Calculated properties

formula & symmetry & system & functional & remark & principal ²⁹Si hyperfine value (smallest in size) [MHz] & principal ²⁹Si hyperfine value (middle in size) [MHz] & principal ²⁹Si hyperfine value (largest in size) [MHz] \\
\hline
diamond cubic Si & Fd-3m & interstitial Ta, charge 0, spin 1/2, about C3v symmetry, nucleus: Si with 4 Si at 2.35 to 2.36 Å, 6.09 Å from the atom with the most spin, mean of 6 alike & DFT-HSE06 & sensitive to the k-mesh; the isotropic part lacks core polarization & -7.03 & -7.18 & -8.65 \\